When monoclinic Al5O3(PO4)3 in C2, no. 5 is calculated with r2SCAN, the mean atomic volume is 12.8 A^3/atom. We ran r2SCAN on orthorhombic CaMgMn2O4 in Cmmm, no. 65 and found that its ρ is 4.48 g/cm^3, its E_hull (compound itself excluded from the hull) is 50 meV atom⁻¹ and its cohesive energy of the solid is 5.16 eV per atom.